Crystal; Symmetry; Case; Theory; Remark; Result
TiAl3; #139; interstitial O atom (O(i)), alternative low-energy configuration, O coordinated to 1 Ti and 4 Al, 1.83 Å from the closest Ti site of the defect-free lattice; r2SCAN; -; "Bader charge on O -1.86 e; volume of the O atom's Bader basin 11.8 Å^3"
α-quartz SiO2; -; O vacancy paired with a Mg substitutional on Si (VO–MgSi), charge state -2; r2SCAN; the vacancy's electrons may be shared out unevenly; "mean QTAIM charge q(O) of 2 atoms 3.3 Å from the centre of the defect -1.62 e; net Bader charge of one oxygen atom located 3.4 Å from the centre of the defect -1.63 e; mean QTAIM charge q(Si) of 2 atoms 3.6 Å from the centre of the defect 3.20 e; net Bader charge of one oxygen atom located 3.7 Å from the centre of the defect -1.62 e; net Bader charge of one oxygen atom located 3.9 Å from the centre of the defect -1.62 e; net Bader charge of one silicon atom located 4.1 Å from the centre of the defect 3.22 e"
A-type La2O3; -; La vacancy paired with a Si substitutional on La (VLa–SiLa), charge state -2; r2SCAN; -; "net Bader charge of one oxygen atom located 1.2 Å from the centre of the defect -1.52 e; net Bader charge of one oxygen atom located 1.8 Å from the centre of the defect -1.56 e; mean QTAIM charge q(O) of 2 atoms 2.8 Å from the centre of the defect -1.56 e; mean QTAIM charge q(O) of 2 atoms 3.1 Å from the centre of the defect -1.33 e; mean QTAIM charge q(La) of 2 atoms 3.2 Å from the centre of the defect 2.09 e; mean QTAIM charge q(O) of 2 atoms 3.6 Å from the centre of the defect -1.41 e"
Si2N2O; Cmc21; B on Si's site next to O on N's site, charge 0; r2SCAN; -; "net Bader charge of one oxygen atom located 1.2 Å from the centre of the defect -1.62 e; net Bader charge of one oxygen atom located 1.9 Å from the centre of the defect -1.62 e; mean QTAIM charge q(N) of 2 atoms 2.0 Å from the centre of the defect -2.27 e; net Bader charge of one silicon atom located 2.4 Å from the centre of the defect 3.16 e; net Bader charge of one silicon atom located 2.5 Å from the centre of the defect 3.16 e; net Bader charge of one silicon atom located 2.8 Å from the centre of the defect 3.12 e"